With r2SCAN, we obtain for Zr5BiP2 (space group I4/mcm) an ε_1 at 633 nm of -0.98 and an imaginary part of the dielectric function at 633 nm of 17.
With r2SCAN+U+rVV10, we obtain for V(C4O4)F·2H2O (space group P21/c) a bandgap pressure coefficient α_P of 21.6 meV/GPa, a computed dE_g/d ln V of -0.50 eV, a computed a_V (lowest direct gap) of -0.69 eV, a d ln M/d ln V of 0.04 and a bulk modulus B of 23.1 GPa.